Computed values

With HSE06, we obtain for a Ti3WNi2(110) slab [P4/mmm] (4.4 Å film) a work function of 4.19 eV.